Simulation summary

With r²SCAN, we obtain for Pt3Sb [I4/mmm, No. 139] a formation enthalpy of -0.19 eV/atom.
Calculations on F5S5Sm4Sr [I4/mmm, No. 139] with r²SCAN (remark: 4f moments left out) yield a magnetization M of 0.00 Bohr magnetons per atom.
With r2SCAN+rVV10, we obtain for β-thorium disilicide a magnetization M of 0.00 Bohr magnetons per atom.
Calculations on CuAu-ordered silver indium sulfide with r²SCAN yield a computed band gap Eg of 0.65 eV. As measured, AgInS2 (tetragonal chalcopyrite-type) has a band gap of 1.87 eV.
With r²SCAN, we obtain for the (10-12) surface of SrPtP [P-6m2] a specific surface energy of 1.11 J/m^2.
Calculations on Ga5Hf3Pt [P-62m, No. 189] with r²SCAN yield a density ρ of 11.72 g/cm³, a ΔE vs. competing phases of 73 meV atom⁻¹, a cohesion energy of 4.94 eV/atom and a total DOS at the Fermi energy of 0.58 per eV per atom.
With r²SCAN, we obtain for Cu2P2Zr [P-3m1, No. 164] a density ρ of 6.04 g/cm³, a ΔE vs. competing phases of -79 meV atom⁻¹, a cohesion energy of 4.83 eV/atom and a total DOS at the Fermi energy of 0.11 per eV per atom.
With r2SCAN+rVV10, we obtain for Mg4ZnCl10 [R-3m] a formation enthalpy of -2.06 eV/atom.
Calculations on the TiN(001) surface with an additional 1 N, 1 O and 2 H (configuration 775734) with PBEsol yield an energy relative to the starting structure of -0.45 eV.
With vdW-DF3-opt2, we obtain for Br2Cs3 [R-3m, No. 166] an exfoliation energy of 14.7 meV/Å^2.
With r²SCAN, we obtain for As7Tc3 (211) [Im-3m, No. 229] an E_vac − EF of 4.80 eV.
Calculations on ScPt2In [Fm-3m] with r²SCAN yield a cell volume per atom of 17.5 A^3/atom.
Calculations on 48-nm-thick silicon film containing 7×10²⁰ phosphorus atoms/cm³ on a wafer with 1×10¹⁷ indium atoms/cm³ after heat treatment at 1250 °C for 0.001 seconds with r2SCAN solubility by mass action in a pair-diffusion simulation yield a surface active concentration C_act of 33.4 10¹⁹ cm⁻³.
Calculations on ThBrF3 [Pnma] with r2SCAN+rVV10 yield a magnetization M of 0.00 Bohr magnetons per atom.
Calculations on Ni3Sc2Sn2 [R3m, No. 160] with r²SCAN yield a formation enthalpy of -0.61 eV/atom.
With r²SCAN, we obtain for CCl2LiY2 [P-3m1, No. 164] a formation enthalpy of -1.57 eV/atom.
Calculations on AlN: AlN with 2 C and 1 H added, structure e828e7 with r²SCAN yield an energy relative to the starting structure of -4.99 eV.
Calculations on Ba2CuIO2 [C2/m, No. 12] with GGA-PBE yield a formation enthalpy of -1.80 eV/atom.
With GGA-PBE, we obtain for fluorite-type lutetium dihydride (331) [Fm-3m, No. 225] a specific surface energy of 1.14 J/m^2.
Calculations on SnSe grown at 550 °C (anion share 1) with Na at a doping level of 10^18.9 cm⁻³ with r2SCAN (remark: in holes, at the solubility limit) yield a common logarithm of the doping limit per cubic centimetre of 20.47.
With r²SCAN, we obtain for Mn4Ni5Sb4 [P-43m, No. 215] a density ρ of 7.95 g/cm³, a ΔE vs. competing phases of 47 meV atom⁻¹, a cohesion energy of 3.87 eV/atom and a total DOS at the Fermi energy of 0.54 per eV per atom.
Calculations on LaRh2Si2Sr [P4/nmm, No. 129] with r2SCAN+rVV10 yield a density ρ of 5.90 g/cm³, a ΔE vs. competing phases of 44 meV atom⁻¹, a cohesion energy of 5.47 eV/atom and a total DOS at the Fermi energy of 0.55 per eV per atom.
Calculations on CuZnS2 [P-4m2] with DFT-LDA yield a spin-fluctuation contribution μs to the electron-electron repulsion of 0.13.
With r²SCAN, we obtain for Mg2N2Th (01-12) [P-3m1, No. 164] an E_vac − EF of 3.69 eV.
Calculations on YFe2B2 [I4/mmm] with r²SCAN yield a formation enthalpy of -0.34 eV/atom.
Calculations on monoclinic AlGaO3 [C2/m, No. 12] with r²SCAN yield a density ρ of 4.89 g/cm³, a ΔE vs. competing phases of 2 meV atom⁻¹ and a cohesion energy of 5.69 eV/atom.
Calculations on gamma-stannous fluoride with optB86b-vdW yield a formation enthalpy of -2.36 eV/atom. Experiment gives SnF2 (monoclinic, C2/c) a formation enthalpy of -649 kJ/mol.
With r²SCAN, we obtain for spinel magnesium indium sulfide a density ρ of 4.03 g/cm³, a ΔE vs. competing phases of -19 meV atom⁻¹ and a cohesion energy of 3.66 eV/atom. In the lab, MgIn2S4 (Fd-3m) shows a density of 4.132 g/cm³ (spinel, X-ray density).
Calculations on vacancy-ordered double perovskite cesium hafnium bromide with HSE yield a computed min. direct gap of 4.39 eV.
Calculations on IrY (111) [Cmcm, No. 63] with r2SCAN+rVV10 yield an E_vac − EF of 4.03 eV.
Calculations on BiCl6Tl (100) [C2/m, No. 12] with band alignment in G0W0 (on r2SCAN's bands) yield a quasiparticle ionisation energy (IE) from G_0W_0 of 8.84 eV and a depth of the G0W0 quasiparticle conduction band edge below the vacuum level of 5.81 eV.
With r²SCAN, we obtain for Ca3Al2As4 [C2/c] a cell volume per atom of 24.2 A^3/atom.